the reaction Co(tmeda)Cl2* → Co(CH3N(CH2)CH2CH2N(CH3)CH3)Cl2* + H* on Co/Si-terminated CoSi(100) precovered with 3.8 I per nm², 1.56 nm² cell, tmeda: tetramethylethylenediamine; RPBE//rev-vdW-DF2 (remark: the search may have missed a lower arrangement of the layer); intrinsic activation energy of the surface step, from the adsorbed reactant: 2.21 eV
(101) surface of α-cristobalite SiO2 with 4.9 Q³ silanols/nm², band of the Si-O stretch of O bonded to Mo and Si (mixed with the Mo-O stretch of O bonded to Mo and Si; one mode per cell) at the reacting site after the step O-MoCl4* + H2O → O-MoCl3(OH)* + HCl (earlier: MoCl5 binds at O-H and loses Cl as HCl), simulation cell of 1.6 nm²; r2SCAN+rVV10 (remark: such values missed their lab check in r2SCAN+rVV10; the product may have lower forms); ω_harm: 977 cm⁻¹; harmonic freq. (deuterated, H → D): 981 cm⁻¹
Si3H8 on Mo3Si(110) with Si termination and an Br precoverage of 7.4 per nm², A = 1.35 nm²; rev-vdW-DF2 (remark: it may split as it lands); maximum Si-H bond length within the adsorbate: 1.50 Å; Si–Si bond length in the adsorbate: 2.35 Å
Al(N(CH3)2)Cl* → Al(N(CH3)2)* + Cl* on the Al/Ru-terminated RuAl(110) surface; harmonic transition-state theory on rev-vdW-DF2 (remark: this method missed its lab check on barriers); log10 of the forward rate coefficient in s⁻¹ at 200 °C: 9.4; log10 of the forward rate coefficient in s⁻¹ at 300 °C: 9.8; log10 of the forward rate coefficient in s⁻¹ at 400 °C: 10.2; log10 of the backward rate constant in site⁻¹ s⁻¹ at 300 °C and unit coverages: 11.1
solid CuCl2 (C2/m), etch reaction CuCl2(s) + NH3(g) → CuCl(NH2)(g) + HCl(g); RPBE//r2SCAN+rVV10 (remark: only r2SCAN+rVV10 has a lab check's verdict); overall reaction energy per removed atom: 1.00 eV
aqueous-phase rupture of the Si–O linkage by HF in zirconium silicate modeled as the cluster SiF3-OZr(OH)3, plus 3 explicit H2O, etchant conc. 1 M, proceeding associatively; r2SCAN-D4/SMD//B3LYP-D4 (remark: this method missed its lab check; includes the metal's uptake of water; the metal may hold too few waters; forms with a further bridge, which can be much lower, were left out); ΔG(INT3, adduct) vs. separated reactants at 25 °C: -52.8 kJ/mol; Gibbs free energy change from the separated reactants to the fourth intermediate (an adduct) at 25 °C: -49.1 kJ/mol; Gibbs energy change from the separated reactants to the fifth transition state (Si–O bond rupture) at 25 °C: -27.4 kJ/mol; product-complex free energy at 25 °C, referenced to the free reactants: -48.0 kJ/mol
Al0.5Ga0.5N(0001) covered with H, reaction H* + H* → H2(g) (recombinative desorption) at two neighbouring top atoms (Ga-H and Ga-H), H on three of every four top atoms, 1.02 nm² cell; RPBE//r2SCAN+rVV10 (remark: not checked against measurements; one random arrangement of the alloy); reaction energy to the separated products: 1.94 eV; reaction energy to the adsorbed products, before desorption: 1.87 eV; desorption energy of the gas-phase product: 0.07 eV
amorphous In-Ga-Zn-O (In:Ga:Zn = 4:2:3), O atom (bonded to 2 In and 1 Zn; 3.70 Å from the defect) at an O vacancy (charge +2; the missing O was bonded to 4 In; nearest metals In at 2.3 Å, In at 2.5 Å, In at 2.6 Å, Zn at 3.2 Å and In at 3.4 Å); HSE06 on r2SCAN geometries (remark: such values missed their lab check; a learned potential made the glass); ¹⁷O quadrupolar coupling constant C_Q: 5.28 MHz
hexagonal La2O3(0001) hydroxylated to 10.0 OH groups per nm², band of the bend of OH bonded to three La (the 3rd highest in wavenumber of 3 such; 2 modes per cell) at the reacting site after the step O-HfCl3* + H2O → O-HfCl2(OH)* + HCl (earlier: HfCl4 binds at O-H and loses Cl as HCl), simulation cell of 1.2 nm²; DFT (PBEsol) (remark: not checked against measurements; one of several forms of this termination; the product may have lower forms; less sure, as it couples to atoms that were held; rough, from few k-points); integrated IR absorption intensity per cell, summed over both in-plane polarisations: 40 km/mol
oxygen interstitial (O_i) in amorphous Ga2O3, at a site where it sits at charge 0 as a peroxide ion, one O bonded to Ga at 1.93 and 1.95 Å, the other O to Ga at 1.93 Å; HSE06 hybrid DFT (remark: a learned potential made the glass; not checked against measurements, and a related check on crystals missed; the RPA puts such levels lower in energy; one site in one model; includes a lasting rearrangement of the glass); charge-state transition level (-2/0) under the CBM: 1.61 eV
h-BN (P63/mmc), Be on B's site next to a vacancy of B, at the measured lattice, charge -1, spin 1/2, about C1 symmetry, nucleus: N with 2 B at 1.39 to 1.41 Å, with the most spin; HSE06 hybrid DFT; ¹⁴N isotropic hyperfine coupling constant: 65.8 MHz; dipolar hyperfine coupling T of ¹⁴N (A∥ = A_iso + 2T): 40.4 MHz; ¹⁴N quadrupole coupling constant e²qQ/h: 4.60 MHz; EFG asymmetry parameter η: 0.16; atomic spin population (Voronoi partitioning): 0.817 electrons; PAW-sphere s spin population of the atom: 0.034 electrons
N out-diffusion at Sc-terminated ScSi(010), a, b, c with c < a < b, 5.2 atoms of N per nm² adsorbed (3 per cell), weakest-bound atom's move from its most favourable site 2.15–4.3 Å below the surface to its most favourable site at most 2.15 Å below, the others remaining on the surface; rev-vdW-DF2 (remark: not checked against measurements); overall electronic energy barrier (w/o ZPVE): 1.26 eV; zero-point vibrational energy (ZPVE) correction to the barrier height: -0.01 eV; rate prefactor ν at 300 °C: 6e+12 s⁻¹
amorphous oxide of In and Ga in the atomic ratio 1:1, In atom (bonded to 5 O; 3.63 Å from the defect) at interstitial H (charge +1; as a hydroxyl; nearest metals Ga at 2.4 Å, In at 2.6 Å, In at 2.6 Å, In at 2.7 Å and In at 2.9 Å); LAK on r2SCAN geometries (remark: such values missed their lab check, which had only other elements; a learned potential made the glass); ¹¹⁵In C_Q: -166 MHz
4H-SiC (P63mc), Ga on Si's site next to O on C's site, in its lowest form at each charge; r2SCAN meta-GGA (remark: not checked against measurements); defect relaxation volume in charge state -1 at EF = E_VBM: 6.7 Å^3; charge-state -1 relaxation volume, Fermi level pinned to the conduction band edge: 6.4 Å^3; slope of defect formation energy vs. (001) biaxial tensile strain, charge state -1, Fermi level at VBM: -113 meV/%; strain derivative of the defect formation energy for uniaxial stress along [100] (tensile strain positive), charge state -1, EF at the VBM, minimum over defect orientations: -137 meV/%; formation energy change per unit tensile strain under [100] uniaxial stress, highest value over orientations, q = -1, EF at the valence band maximum: 37 meV/%
wurtzite ZnO (P63mc), Cu on Zn's site next to In on Zn's site, charge +1, spin 1/2, about C1 symmetry, nucleus: O with 4 Zn at 1.96 to 1.97 Å, 5.03 Å from the atom with the most spin; r2SCAN on HSE06 geometries (remark: in a test radical the isotropic part was over 25% off the all-electron value); a_iso(¹⁷O): -1.90 MHz; anisotropic part b of the ¹⁷O hyperfine interaction (A∥ = a_iso + 2b): -1.04 MHz
MoOCl4 adsorbed on Si(111), with one H on each top Si atom, coverage 0.87 per nm², intact; rev-vdW-DF2//r2SCAN+rVV10 (remark: not checked against measurements; the gap nearly closes, so it's sensitive to the cell and method); Ead (negative values indicate attraction to the surface): -0.62 eV
elementary step AlH(CH3)Cl* → AlH(CH3)* + Cl* on the Al/Cu-terminated θ-CuAl2(101) surface; RPBE//rev-vdW-DF2; intrinsic activation energy of the surface step, from the adsorbed reactant: 0.11 eV; energy of the activated complex relative to the reactant in the gas phase: -0.68 eV
aqueous cleavage of the Si-O bond of SiF2-O in the ring SiF2O(SiH2O) (a cluster model of strained SiO2) by F⁻, plus 3 explicit H2O, etchant conc. 1 M, proceeding associatively; PBE0-D3(BJ)/SMD//B3LYP-D4 (remark: this method missed its lab check; the change with temperature is unreliable; rough, as its top isn't a saddle); log10 k (Eyring, per bond, k in s⁻¹, 80 °C, 1 M etchant): 6.1
bulk diffusion of Pb in fcc Rh; r2SCAN meta-GGA (remark: this method missed its lab check); diffusion activation energy Q, including any defect formation: 3.24 eV
single Zr atom on freestanding 1H-WS2 monolayer with two adjacent S column vacancies (four S atoms missing); rev-vdW-DF2 on r2SCAN+rVV10 geometries (remark: the same calculation in r2SCAN+rVV10 missed its lab check); ETS (through-sheet penetration, free atom = 0): -3.18 eV; energy at the top of the pass-through path measured from the adatom state on the pristine monolayer: -0.68 eV
amorphous oxide of Ga and Zn in the atomic ratio 1:5, O atom (bonded to 3 Zn at 1.91 to 1.95 Å), pristine structure from quench run 7; r2SCAN meta-GGA (remark: such values missed their lab check; a learned potential made the glass); ¹⁷O quadrupolar coupling constant C_Q: 2.53 MHz; EFG asymmetry parameter η: 0.76
AlN, yttrium–oxygen defect pair (Y_Al–O_N), charge +1, atom: Y with 4 N at 2.14 to 2.87 Å and 1 O at 2.19 Å, part of the defect; r2SCAN ΔSCF (remark: such values missed their lab check, which had only other elements); Y 3d core-level binding energy shift relative to substitutional Y on the Al site in charge state 0: 1.11 eV; initial-state contribution to the Y 3d core-level shift relative to substitutional Y on the Al site in charge state 0: 1.08 eV; final-state contribution to the Y 3d core-level shift relative to Y on the Al site in charge state 0: 0.03 eV
clean Pt(111), ordered monolayer of the alkyne C8H6 (R-C≡CH → RCC* + ½ H2, R = phenyl), coverage 3.75 molecules nm⁻², 1 per surface cell; rev-vdW-DF2 (remark: this kind of calculation missed its lab check); height of the monolayer's topmost atom above that of the uncoated surface, excluding hydrogen atoms: 6.0 Å
OH-terminated m-HfO2(-111) (terminal OH: 2.3 nm⁻², bridging OH: 2.3 nm⁻²), C atom (in C5CrO5; bonded to O and Cr; C-O 1.14 Å, C-Cr 1.93 Å; one of 4 alike) of the adsorbed product of the step Cr(CO)6 → Cr(CO)5* + CO, 0.76 nm⁻² coverage; r2SCAN ΔSCF on r2SCAN+rVV10 geometries (remark: not checked against measurements; the product may have lower forms); C 1s initial-state CLS relative to the C bonded to O and Cr in the free Cr(CO)6 molecule: -0.21 eV
RhSi (Pnma, No. 62), molybdenum diffusion via vacancies, replacing rhodium, paired with a rhodium vacancy, b the shortest and c the longest axis; r2SCAN meta-GGA (remark: this method missed its lab check; an upper bound); Ea for diffusion at constant cv: 2.61 eV
GaN, nitrogen–scandium defect pair (N_i–Sc_Ga), charge 0, C1 but nearly Cs symmetry, local vibrational mode: the 2nd highest of 3, an asymmetric Ga-N-Sc stretch; PBEsol at r2SCAN's lattice; harmonic vibrational wavenumber: 782 cm⁻¹
HfSiO4 (I41/amd, No. 141), platinum incorporated on the silicon sublattice, each chemical potential set to the energy per atom of the pure element; r2SCAN with HSE06 band edges (remark: not checked against measurements); defect formation enthalpy with the Fermi energy at midgap: 10.83 eV; stable charge state q at midgap EF: -1 e
reaction SiH2I2* → SiHI2* + H* on Si-terminated NiSi2(111) precovered with 5.2 CH2CHCH2 per nm², A = 1.15 nm²; r2SCAN+rVV10//rev-vdW-DF2 (remark: the same calculation in rev-vdW-DF2 missed its lab check on clean surfaces' barriers; the surface itself rearranges; the layer has a lower arrangement that the search missed; the search may have missed a lower arrangement of the layer; the barrier may be too low, as DFT didn't follow the whole path); intrinsic activation energy of the surface step, from the adsorbed reactant: 1.21 eV
diffusion of the Si vacancy along the coincidence interface of B20 CoSi(001) with N-terminated TiN(111), coincidence-site match of 6:15 surface cells, θ = 0°, TiN strain 1.5%, -2.4%; r2SCAN meta-GGA (remark: this method missed its lab check; an idealized interface; the host has moments that may be an artifact; not relaxed in its magnetic state; r2SCAN probably overstates its magnetism; the interface was relaxed in a higher electronic state); barrier height for diffusive migration along [100]: 1.32 eV; barrier height for diffusive migration along [010]: 1.75 eV; lowest activation energy for migration along the boundary minus that in the bulk: 0.25 eV; migration barrier in the easiest direction minus the bulk's, plus the segregation energy: -0.89 eV
amorphous oxide of Ga and Zn in the atomic ratio 1:1, O atom (bonded to 1 Ga and 2 Zn; 3.81 Å from the defect) at an O vacancy holding one H (charge +1; as H on metal; the missing O was bonded to 2 Ga and 1 Zn; nearest metals Ga at 1.5 Å, Ga at 2.1 Å, Zn at 2.3 Å, Ga at 3.3 Å and Ga at 3.4 Å); LAK on r2SCAN geometries (remark: such values missed their lab check; a learned potential made the glass); ¹⁷O quadrupolar coupling constant C_Q: 4.53 MHz
amorphous In-Ga-Zn oxide (In:Ga:Zn = 4:1:1), In atom (with a share of the trapped electrons; neighbours O at 2.18, 2.21, 2.21, 2.25 and 2.36 Å; nearest metal In at 2.89 Å; 3.93 Å from the defect) at interstitial H (charge -1; as a hydroxyl; nearest metals In at 2.6 Å, In at 2.7 Å, In at 2.8 Å, Zn at 3.2 Å and In at 3.2 Å); r2SCAN ΔSCF (remark: not checked against measurements; a learned potential made the glass; it may ionize in a larger cell; metals trap two of the electrons, and in HSE06 such forms are almost never as stable as charge +1; without the cell's charged background, about 0.2 eV higher per unit of positive charge); ΔBE(In 3d) relative to the In mean in the defect-free film: -0.13 eV
(0001)-oriented β-Si3N4 with 6.0 NH2 and 6.0 NH surface species per nm², gain peak (mostly the N-H stretch of hydrogen-bonded NH bonded to two Si) in the infrared difference spectrum (after less before, reacting groups only, field normal to the surface, 20 cm-1 line width) of the step N-H* + SiPh(OMe)3 → N-SiPh(OMe)2* + MeOH, simulation cell of 1.5 nm²; r2SCAN+rVV10 (remark: not checked against measurements; the product may have lower forms); IR intensity gained per cell (single-line equivalent at equal height): 65 km/mol